Simulation summary

Crystal; Method; Remark; Result
the gas-phase reaction RhH(PF3)4 → Rh(PF3)4 + H; a collision-limit estimate on r²SCAN-D4//PBE0-D3(BJ); not checked against measurements; "upper bound on log10(k∞/s⁻¹) at 200 °C -16.0; upper bound on log10(k∞/s⁻¹) at 300 °C -10.1; upper bound on log10(k∞/s⁻¹) at 400 °C -5.9"
gas-phase ion-pair formation e⁻ + Ir(OMe)3 → Ir(OMe)2⁻ + OCH3⁺ (rearranged) + e⁻; CCSD(T)//ωB97X-D3(BJ); not checked against measurements; thermodynamic threshold energy at 0 K 8.24 eV
one He atom on a free-standing trigonal prismatic (1H) WS2 monolayer with one top-plane S atom removed; RPBE-D3(0) on r²SCAN+rVV10 geometries; r2SCAN+rVV10 missed its lab check on the few such cases measured; adsorption energy (in its physisorption well on the upper side, negative if bound) -0.043 eV
the gas-phase ion-pair formation e⁻ + GeH(SiH3) → GeH⁺ + SiH3⁻ + e⁻; B2GP-PLYP-D3(BJ)//ωB97X-D3(BJ); not checked against measurements; thermodynamic threshold energy at 0 K 8.91 eV